WC gives HfZr3O8 in C222 (remark: doubtful) a hole effective mass (harmonic mean over directions) of 1.849 mₑ.
r2SCAN+D3(BJ) gives ZrSnS2Se2 in P3m1 (-1.2% (0001) biaxial strain) a hole effective mass (harmonic mean over directions) of 0.334 mₑ, a strain-induced change in total energy of 3.523 meV atom⁻¹ and an avg. in-plane stress (+ = tension) of -1.914 GPa.
TASK gives PbHg3S4 in P-43m a hole effective mass (harmonic mean over directions) of 1.476 mₑ.
PBEsol predicts that CsNaCd2P2 in P4mm (remark: doubtful: the gap is so narrow that the bands may be inverted) has a hole effective mass (harmonic mean over directions) of 0.449 mₑ.
PBEsol gives Ca2UCdO6 in Fm-3m (remark: doubtful) a hole effective mass (harmonic mean over directions) of 1.097 mₑ.
LDA predicts that PbMg2Zn2SeTe4 in Cm has a hole effective mass (harmonic mean over directions) of 0.627 mₑ.
r2SCAN gives Sc2TaNbO8 in Pnc2 (-1.2% (001) biaxial strain) (remark: doubtful) a hole effective mass (harmonic mean over directions) of 0.948 mₑ.
TPSS predicts that C10H24Cu2N4O8 in P-1 (remark: not the ground state; doubtful) has a hole effective mass (harmonic mean over directions) of 4.423 mₑ.
r2SCAN predicts that PbHg3STe3 in Pmm2 has a hole effective mass (harmonic mean over directions) of 1.435 mₑ.
BEEF-vdW gives AgAlSnTe4 in I-4 a hole effective mass (harmonic mean over directions) of 0.230 mₑ.
PBEsol predicts that LiTaO3 in Cmmm has a hole effective mass (harmonic mean over directions) of 2.059 mₑ.
PBEsol predicts that Pb3Ge5Se2Te6 in Cm (uniaxial strain ε = -0.5% along [100]) (remark: doubtful: the gap is so narrow that the bands may be inverted) has a hole effective mass (harmonic mean over directions) of 0.101 mₑ.